Q: What does DFT (r2SCAN) give for a Ga atom (with a share of the trapped electrons; neighbours O at 1.87, 1.94 and 2.11 Å; nearest metal Zn at 2.39 Å; 1.45 Å from the defect) at an O vacancy (charge 0; the missing O was bonded to 1 Ga and 2 Zn; nearest metals Ga at 1.4 Å, Zn at 1.6 Å, Zn at 2.2 Å, Ga at 3.1 Å and Ga at 3.5 Å) in amorphous oxide of Ga and Zn in the atomic ratio 1:1 (remark: a learned potential made the glass)?
A: The increase in s-electron count within the atomic sphere relative to the same atom without the defect is 0.14.

Task: estimate the DFT (r2SCAN) result for an In atom (with a share of the trapped electrons; neighbours O at 2.19, 2.24, 2.29 and 2.33 Å; H at 1.96 Å; nearest metal In at 2.93 Å; 1.81 Å from the defect) at an O vacancy holding one H (charge -1; as H on metal; the missing O was bonded to 2 In and 1 Zn; nearest metals In at 1.8 Å, In at 1.8 Å, Zn at 2.0 Å, Ga at 3.0 Å and Ga at 3.4 Å) in a-InGaZnO4 cooled at a rate of 3 × 10¹² K/s (remark: a learned potential made the glass; metals trap two of the electrons, and in HSE06 such forms are almost never as stable as charge +1).
Answer: increase in s-electron count within the atomic sphere relative to the same atom without the defect 0.07

Q: What does DFT (r2SCAN) give for an In atom (with a share of the trapped electrons; neighbours O at 2.22, 2.22, 2.35 and 2.43 Å; nearest metal Zn at 2.69 Å; 1.93 Å from the defect) at an O vacancy holding one H (charge -1; as H on metal; the missing O was bonded to 1 In and 3 Zn; nearest metals In at 1.9 Å, Zn at 1.9 Å, Zn at 2.3 Å, Zn at 2.4 Å and Zn at 3.6 Å) in amorphous oxide of In and Zn in the atomic ratio 1:2 (remark: a learned potential made the glass; it may ionize in a larger cell; metals trap two of the electrons, and in HSE06 such forms are almost never as stable as charge +1)?
A: The increase in s-electron count within the atomic sphere relative to the same atom without the defect is 0.25.

Task: estimate the DFT (r2SCAN) result for an In atom (with a share of the trapped electrons; neighbours O at 2.08, 2.11 and 2.12 Å; nearest metal In at 2.76 Å; 3.77 Å from the defect) at interstitial H (charge -1; as a hydroxyl; nearest metals Zn at 2.4 Å, Zn at 2.4 Å, Ga at 3.1 Å, In at 3.4 Å and Ga at 3.4 Å) in amorphous mixed oxide of indium, gallium and zinc in the atomic proportions 1:1:4 (remark: a learned potential made the glass; metals trap two of the electrons, and in HSE06 such forms are almost never as stable as charge +1).
Answer: increase in s-electron count within the atomic sphere relative to the same atom without the defect 0.11

Task: estimate the DFT (r2SCAN) result for an In atom (with a share of the trapped electrons; neighbours O at 2.16, 2.18, 2.19 and 2.38 Å; nearest metal In at 2.86 Å; 2.07 Å from the defect) at an O vacancy holding one H (charge -1; as H on metal; the missing O was bonded to 1 In, 1 Ga and 2 Zn; nearest metals In at 1.7 Å, In at 2.1 Å, Zn at 2.2 Å, Ga at 2.7 Å and Zn at 3.2 Å) in amorphous mixed oxide of indium, gallium and zinc in the atomic proportions 1:1:2 (remark: a learned potential made the glass; metals trap two of the electrons, and in HSE06 such forms are almost never as stable as charge +1; includes a lasting rearrangement of the glass).
Answer: increase in s-electron count within the atomic sphere relative to the same atom without the defect 0.10

Task: estimate the DFT (r2SCAN) result for a Zn atom (with a share of the trapped electrons; neighbours O at 1.99, 2.04 and 2.06 Å; nearest metal Ga at 2.57 Å; 1.63 Å from the defect) at an O vacancy (charge 0; the missing O was bonded to 1 Ga and 2 Zn; nearest metals Ga at 1.5 Å, Zn at 1.6 Å, Zn at 2.0 Å, Ga at 3.1 Å and Zn at 3.6 Å) in amorphous oxide of Ga and Zn in the atomic ratio 1:2 (remark: a learned potential made the glass).
Answer: increase in s-electron count within the atomic sphere relative to the same atom without the defect 0.05

Q: What does DFT (r2SCAN) give for a Zn atom (with a share of the trapped electrons; neighbours O at 1.90, 1.95 and 2.03 Å; nearest metal Zn at 2.58 Å; 2.61 Å from the defect) at an O vacancy holding one H (charge -1; as H on metal; the missing O was bonded to 2 Ga and 2 Zn; nearest metals Ga at 1.8 Å, Ga at 2.2 Å, Zn at 2.4 Å, Zn at 2.6 Å and Zn at 2.9 Å) in amorphous In-Ga-Zn oxide (In:Ga:Zn = 1:3:6) (remark: a learned potential made the glass; metals trap two of the electrons, and in HSE06 such forms are almost never as stable as charge +1)?
A: The increase in s-electron count within the atomic sphere relative to the same atom without the defect is 0.06.

Task: estimate the DFT (r2SCAN) result for a Ga atom (with a share of the trapped electrons; neighbours O at 1.88, 1.92 and 1.99 Å; nearest metal Zn at 2.55 Å; 1.58 Å from the defect) at an O vacancy holding one H (charge -1; as H on metal; the missing O was bonded to 1 Ga and 2 Zn; nearest metals Zn at 1.6 Å, Ga at 1.6 Å, Zn at 2.2 Å, Zn at 2.6 Å and In at 3.3 Å) in amorphous mixed oxide of indium, gallium and zinc in the atomic proportions 2:1:1 (remark: a learned potential made the glass; the structure isn't a minimum in HSE06; it may ionize in a larger cell; metals trap two of the electrons, and in HSE06 such forms are almost never as stable as charge +1).
Answer: increase in s-electron count within the atomic sphere relative to the same atom without the defect 0.13

Q: What does DFT (r2SCAN) give for a Ga atom (with a share of the trapped electrons; neighbours O at 1.85, 1.90 and 1.94 Å; nearest metal Ga at 2.54 Å; 1.61 Å from the defect) at an O vacancy (charge 0; the missing O was bonded to 1 In and 2 Ga; nearest metals Ga at 1.6 Å, Ga at 1.6 Å, In at 2.7 Å, Ga at 3.2 Å and Zn at 3.3 Å) in amorphous mixed oxide of indium, gallium and zinc in the atomic proportions 2:1:2 (remark: a learned potential made the glass)?
A: The increase in s-electron count within the atomic sphere relative to the same atom without the defect is 0.07.

Task: estimate the DFT (r2SCAN) result for a Ga atom (with a share of the trapped electrons; neighbours O at 1.81 and 1.87 Å; nearest metal In at 2.80 Å; 2.3 Å from the defect) at an O vacancy holding one H (charge -1; as H on metal; the missing O was bonded to 1 In, 1 Ga and 2 Zn; nearest metals Zn at 2.0 Å, In at 2.1 Å, Zn at 2.3 Å, Ga at 2.4 Å and Zn at 2.9 Å) in amorphous mixed oxide of indium, gallium and zinc in the atomic proportions 5:1:6 (remark: a learned potential made the glass; it may ionize in a larger cell; metals trap two of the electrons, and in HSE06 such forms are almost never as stable as charge +1).
Answer: increase in s-electron count within the atomic sphere relative to the same atom without the defect 0.23

Q: What does DFT (r2SCAN) give for an In atom (with a share of the trapped electrons; neighbours O at 2.07, 2.18, 2.21 and 2.30 Å; nearest metal In at 2.97 Å; 4.66 Å from the defect) at interstitial H (charge -1; as a hydroxyl; nearest metals In at 2.4 Å, In at 2.5 Å, In at 2.6 Å, In at 2.8 Å and In at 3.1 Å) in amorphous In2O3 (remark: a learned potential made the glass; the structure isn't a minimum in HSE06; metals trap two of the electrons, and in HSE06 such forms are almost never as stable as charge +1; includes a lasting rearrangement of the glass)?
A: The increase in s-electron count within the atomic sphere relative to the same atom without the defect is 0.07.

Q: What does DFT (r2SCAN) give for a Ga atom (with a share of the trapped electrons; neighbours O at 1.84, 1.90 and 1.96 Å; nearest metal Ga at 2.46 Å; 4.71 Å from the defect) at an O vacancy holding one H (charge -1; as H on metal; the missing O was bonded to 3 Ga; nearest metals Ga at 1.7 Å, Ga at 1.8 Å, Ga at 2.5 Å, Ga at 3.0 Å and Ga at 3.7 Å) in non-crystalline Ga2O3 (remark: a learned potential made the glass; metals trap two of the electrons, and in HSE06 such forms are almost never as stable as charge +1)?
A: The increase in s-electron count within the atomic sphere relative to the same atom without the defect is 0.10.

Q: What does DFT (r2SCAN) give for an In atom (with a share of the trapped electrons; neighbours O at 2.05, 2.19, 2.28 and 2.57 Å; nearest metal Ga at 2.56 Å; 3.24 Å from the defect) at interstitial H (charge -1; as a hydroxyl; nearest metals In at 2.7 Å, In at 2.7 Å, In at 2.7 Å, Ga at 2.8 Å and In at 3.2 Å) in amorphous In-Ga oxide (In:Ga = 3:1) (remark: a learned potential made the glass; metals trap two of the electrons, and in HSE06 such forms are almost never as stable as charge +1; includes a lasting rearrangement of the glass)?
A: The increase in s-electron count within the atomic sphere relative to the same atom without the defect is 0.15.

Task: estimate the DFT (r2SCAN) result for an In atom (with a share of the trapped electrons; neighbours O at 2.18, 2.23, 2.25 and 2.60 Å; nearest metal In at 3.07 Å; 1.58 Å from the defect) at an O vacancy holding one H (charge -1; as H on metal; the missing O was bonded to 2 In and 1 Zn; nearest metals In at 1.6 Å, In at 1.8 Å, Zn at 2.3 Å, In at 3.2 Å and In at 3.3 Å) in amorphous In-Zn oxide (In:Zn = 1:1) (remark: a learned potential made the glass; the structure isn't a minimum in HSE06; it may ionize in a larger cell; metals trap two of the electrons, and in HSE06 such forms are almost never as stable as charge +1).
Answer: increase in s-electron count within the atomic sphere relative to the same atom without the defect 0.17

Q: What does DFT (r2SCAN) give for a Ga atom (with a share of the trapped electrons; neighbours O at 1.83, 1.97 and 2.02 Å; nearest metal In at 2.64 Å; 2.2 Å from the defect) at an O vacancy holding one H (charge -1; as H on metal; the missing O was bonded to 1 In and 3 Ga; nearest metals Ga at 1.8 Å, Ga at 2.2 Å, In at 2.2 Å, Ga at 2.4 Å and Ga at 3.0 Å) in amorphous In-Ga-Zn oxide (In:Ga:Zn = 1:3:2) (remark: a learned potential made the glass; metals trap two of the electrons, and in HSE06 such forms are almost never as stable as charge +1; includes a lasting rearrangement of the glass)?
A: The increase in s-electron count within the atomic sphere relative to the same atom without the defect is 0.09.

Task: estimate the DFT (r2SCAN) result for an In atom (with a share of the trapped electrons; neighbours O at 2.24, 2.30, 2.51 and 2.54 Å; nearest metal Ga at 3.23 Å; 3.88 Å from the defect) at interstitial H (charge -1; as a hydroxyl; nearest metals Ga at 2.4 Å, In at 2.6 Å, In at 2.7 Å, Ga at 2.8 Å and Ga at 2.9 Å) in amorphous In-Ga oxide (In:Ga = 1:1) (remark: a learned potential made the glass; the structure isn't a minimum in HSE06; metals trap two of the electrons, and in HSE06 such forms are almost never as stable as charge +1; includes a lasting rearrangement of the glass).
Answer: increase in s-electron count within the atomic sphere relative to the same atom without the defect 0.30